Calculated properties

formula, system, theory, remark, result
gaseous SnH(OH)3, name: hydridotrihydroxotin, G0W0@ωB97X-D3(BJ)//ωB97X-D3(BJ), not checked against measurements, "electron binding energy of occupied level 8, numbered downward from the highest with degenerate levels taken together 30.6 eV"
gaseous GaCl2(OMe), name: dichloro(methoxo)gallium, G0W0@ωB97X-D3(BJ)//ωB97X-D3(BJ), not checked against measurements, "electron binding energy of occupied level 8, numbered downward from the highest with degenerate levels taken together 15.8 eV; electron binding energy of occupied level 9, numbered downward from the highest with degenerate levels taken together 17.0 eV; electron binding energy of occupied level 10, numbered downward from the highest with degenerate levels taken together 22.5 eV; electron binding energy of occupied level 11, numbered downward from the highest with degenerate levels taken together 25.0 eV; electron binding energy of occupied level 12, numbered downward from the highest with degenerate levels taken together 25.4 eV; electron binding energy of occupied level 13, numbered downward from the highest with degenerate levels taken together 27.9 eV"
gaseous GaClI2, name: chlorodiiodogallium, G0W0@ωB97X-D3(BJ)//ωB97X-D3(BJ), not checked against measurements, "electron binding energy of occupied level 8, numbered downward from the highest with degenerate levels taken together 12.7 eV; electron binding energy of occupied level 9, numbered downward from the highest with degenerate levels taken together 15.4 eV; electron binding energy of occupied level 10, numbered downward from the highest with degenerate levels taken together 21.4 eV; electron binding energy of occupied level 11, numbered downward from the highest with degenerate levels taken together 21.8 eV; electron binding energy of occupied level 12, numbered downward from the highest with degenerate levels taken together 25.0 eV; electron binding energy of occupied level 13, numbered downward from the highest with degenerate levels taken together 28.0 eV"
gaseous AlH2(tBu), name: (tert-butyl)dihydridoaluminium, G0W0@ωB97X-D3(BJ)//ωB97X-D3(BJ), not checked against measurements, "electron binding energy of occupied level 8, numbered downward from the highest with degenerate levels taken together 15.9 eV; electron binding energy of occupied level 9, numbered downward from the highest with degenerate levels taken together 18.1 eV; electron binding energy of occupied level 10, numbered downward from the highest with degenerate levels taken together 22.3 eV; electron binding energy of occupied level 11, numbered downward from the highest with degenerate levels taken together 25.1 eV"
gaseous BF3(OH2), name: aquatrifluoroboron, G0W0@ωB97X-D3(BJ)//ωB97X-D3(BJ), not checked against measurements, "electron binding energy of occupied level 8, numbered downward from the highest with degenerate levels taken together 20.3 eV; electron binding energy of occupied level 9, numbered downward from the highest with degenerate levels taken together 21.5 eV; electron binding energy of occupied level 10, numbered downward from the highest with degenerate levels taken together 35.0 eV; electron binding energy of occupied level 11, numbered downward from the highest with degenerate levels taken together 37.1 eV; electron binding energy of occupied level 12, numbered downward from the highest with degenerate levels taken together 38.3 eV"
gaseous Zn(OH)(acac), name: (acetylacetonato)(hydroxo)zinc, G0W0@ωB97X-D3(BJ)//ωB97X-D3(BJ), not checked against measurements, "electron binding energy of occupied level 8, numbered downward from the highest with degenerate levels taken together 13.8 eV; electron binding energy of occupied level 9, numbered downward from the highest with degenerate levels taken together 14.1 eV; electron binding energy of occupied level 10, numbered downward from the highest with degenerate levels taken together 14.6 eV; electron binding energy of occupied level 11, numbered downward from the highest with degenerate levels taken together 14.7 eV; electron binding energy of occupied level 12, numbered downward from the highest with degenerate levels taken together 15.2 eV; electron binding energy of occupied level 13, numbered downward from the highest with degenerate levels taken together 15.6 eV"
gaseous InMe3(OH2), name: aquatrimethylindium, G0W0@ωB97X-D3(BJ)//ωB97X-D3(BJ), not checked against measurements, "electron binding energy of occupied level 8, numbered downward from the highest with degenerate levels taken together 20.9 eV; electron binding energy of occupied level 9, numbered downward from the highest with degenerate levels taken together 21.3 eV; electron binding energy of occupied level 10, numbered downward from the highest with degenerate levels taken together 23.1 eV; electron binding energy of occupied level 11, numbered downward from the highest with degenerate levels taken together 23.2 eV; electron binding energy of occupied level 12, numbered downward from the highest with degenerate levels taken together 33.6 eV"
gaseous Ga(OAc), name: (acetato)gallium, G0W0@ωB97X-D3(BJ)//ωB97X-D3(BJ), not checked against measurements, "electron binding energy of occupied level 8, numbered downward from the highest with degenerate levels taken together 18.4 eV; electron binding energy of occupied level 9, numbered downward from the highest with degenerate levels taken together 24.3 eV; electron binding energy of occupied level 10, numbered downward from the highest with degenerate levels taken together 26.4 eV; electron binding energy of occupied level 11, numbered downward from the highest with degenerate levels taken together 30.0 eV; electron binding energy of occupied level 12, numbered downward from the highest with degenerate levels taken together 33.2 eV"